Calculations on Al4PAs2Sb [I-42m] with GGA-PBEsol yield a hole eff. mass (directional harmonic avg.) of 0.272 m_e, a modulus of rigidity (Hill average) of 37.74 GPa, an E_Hill of 95.98 GPa, an elastic stiffness coefficient c11 of 104.6 GPa and an elastic stiffness coefficient c12 of 52.61 GPa.

With SevenNet-l3i5+D3(BJ) (machine-learned potential), we obtain for InGaAlTe3 [Cm] a volume of 31.2 Å3/atom.

Calculations on Cd(Zn) (8-fold site) in Ca2Ag4Zn3Al [C222] (1 in 9) with MGGAC (remark: doubtful) yield an electronic density of states near the Fermi level (within about 0.4 eV) of 0.398 states/eV per atom.

With BLYP, we obtain for the PdAg(11-20) surface [P-6m2] (8.4 Å film) (remark: doubtful: it includes the strain energy of another functional's geometry) a surface energy per unit area of 0.76 J m-2.

With LAK, we obtain for N(O) in a sheet of CrOCl (12.5% N) a net spin magnetisation per cell of 23 Bohr magnetons and a largest atomic spin magnetic moment of 2.906 Bohr magnetons.

With MACE-MPA-0 (machine-learned potential), we obtain for NaBa2O6I [Fm-3m] a volume of 15.2 Å3/atom.

With r²SCAN, we obtain for the (100) surface of Ti2Mo3Si3 [Ibam] (9.6 Å film) a surface energy per unit area of 2.79 J m-2.

Calculations on the (110) surface of Ta3Nb4Mn [P4/mmm] (6.8 Å film) with HISS (remark: doubtful: the cells may be in different spin or electronic states, so their differences needn't come from the stated change) yield a vacuum work function of 4.64 eV.

With SevenNet-l3i5+D3(BJ) (machine-learned potential), we obtain for P(O) in BaB2PbO6 [R-3] (1 in 24) a substitution energy E_sub of 4.83 eV.

Calculations on Al(Si) in InSiS3 [P-31m] (1 in 6) with rev-vdW-DF2 (remark: doubtful: the cell isn't fully relaxed) yield a substitution energy E_sub of 0.30 eV.

With HSE06, we obtain for Va(Si)^× (site 4 of 5) in GeSi5 [P63mc] (48-atom cell) (remark: doubtful: the cell, or its vacuum, may be too small for this result) a mean outward relaxation of the nearest neighbours around the defect of 0.190 angstrom and a maximum host-atom displacement Δr_max of 0.847 angstrom.

With r2SCAN+D3(BJ)-ATM, we obtain for Cd3Hg2SeTe4 [R3m] an enthalpy of formation of -0.41 eV atom⁻¹.

With GGA-PBEsol, we obtain for Hf5ZrC3N3 [Amm2] an enthalpy of formation of -1.50 eV atom⁻¹.

Calculations on the Mg2Cd3SSe4(11-20) surface [R3m] (6.3 Å film) with TASK yield an E_vac − E_VBM of 6.02 eV.

Calculations on Mo4Al3 [I4/mmm] with r²SCAN yield a lattice parameter a of 3.233 angstrom and a unit-cell parameter c of 20.49 angstrom.

Calculations on Ti4Zr2C5 [C2/m] with r2SCAN+D3(BJ) yield an electronic density of states near the Fermi level (within about 0.4 eV) of 0.458 states/eV per atom.

With r²SCAN, we obtain for wadsleyite (Mg2SiO4) a theoretical largest eigenvalue gap in the neighborhood of the Fermi level of 5.573 eV and a theoretical HOMO-LUMO energy gap ΔE_HL of 5.573 eV. Experimentally, Mg2SiO4 (forsterite, Pnma) has a band gap of 8.7 eV (300 K, normal-incidence specular reflectance).

Calculations on Cl(F) (5-fold site) in Rb2CuF5 [P4/mmm] (1 in 20) with r²SCAN yield a net spin magnetisation per cell of 4 Bohr magnetons and a largest atomic spin magnetic moment of 1.187 Bohr magnetons.

Calculations on the (10-10) surface of CoPt2Ni3 [P-3m1] (6.8 Å film) with HSE12s (remark: doubtful: it includes the strain energy of another functional's geometry) yield a surface energy per unit area of 1.64 J m-2.

Calculations on the In3AsSSe2(1 0 0) surface [Pmn21] (10.3 Å film) with HISS (remark: doubtful: it includes the strain energy of another functional's geometry) yield a surface energy per unit area of 0.42 J m-2.

Calculations on the SrMg2F6(11-20) surface [P-31m] (5.2 Å film) with r²SCAN yield an electron affinity χ of 1.68 eV.

With N12, we obtain for a neutral Li interstitial in SrPbTi2O6 [P-1] (40-atom cell) (remark: doubtful) a net spin magnetisation per cell of 0.002 Bohr magnetons and a largest atomic spin magnetic moment of 0.000 Bohr magnetons.

Calculations on Re(Sr) (17-fold site) in β-Sr2SiO4 (1 in 16) with GGA-PBEsol (remark: doubtful: two programs disagree under PBEsol) yield a largest atomic spin magnetic moment of 1.680 Bohr magnetons.

With PET-OMAD-S (machine-learned potential), we obtain for the (11-20) surface of Zr3NbGa2C2 [P3m1] (8.1 Å film) a surface energy per unit area of 2.11 J m-2.